Simulation summary

amorphous SiO2 with 4.1 OH per 100 Å² of surface, reaction [C2H3O2]* + Hf(NEtMe)4 → NEtMe* + [C2H3O2]Hf(NEtMe)3 (Hf(NEtMe)4 = tetrakis(ethylmethylamido)hafnium) at a full inhibitor layer of acetic acid (bound by AcOH + OH* → C2H3O2* + H2O; 3.4 per nm²), 1.45 nm² slab cell, gas phase at 10 Pa / transition-state theory on ωB97M-V//r2SCAN+rVV10 (remark: not checked against measurements; an unconfirmed saddle; one patch of a glass that a learned potential made; the slab has a lower form; with estimated vibrations) / log10 of the rate constant of the reaction from the adsorbed state in s⁻¹ (250 °C): 7.1